First-principles data

r2SCAN+D3(BJ)-ATM run on K2ThSnSe2S2 (P2/m) (remark: doubtful: it includes the strain energy of another functional's geometry) finished: mixing enthalpy with respect to P2/m K2ThSnSe4 and P2/m K2ThSnS4 = 21.53 meV per atom